Task: estimate the HSE06 ΔSCF on r2SCAN+rVV10 geometries result for a Sb atom (in Cl2Sb; bonded to 2 Cl, and to O of the surface) of the adsorbed product of the step O-H* + SbCl3 → O-SbCl2* + HCl on α-cristobalite SiO₂(101) surface with 4.9 single silanol groups per nm² (coverage 0.61 per nm²) (remark: its lab check passed, but had no case like this; its calibration, in a metal, may not carry over; the product may have lower forms; less sure, as electrons probably drifted into a level that the hole pulls down).
Answer: core-level Sb 3d5/2 binding energy (from the vacuum level of the adsorbate-free surface, calibrated to one measured line) 536.80 eV